First-principles data

rutile SnO2 [P42/mnm], Zn on Sn's site, charge 0, spin 1, about C2v symmetry, nucleus: Sn with 6 O at 2.01 to 2.14 Å, 2.14 Å from the atom with the most spin, mean of 2 alike / DD-PBE0 on HSE06 geometries (remark: a lower, rearranged state exists; the isotropic part lacks core polarization) / isotropic component of the tin-119 hyperfine tensor 75.9 MHz / axial component b of the tin-119 hyperfine tensor (A∥ = A_iso + 2b) 2.80 MHz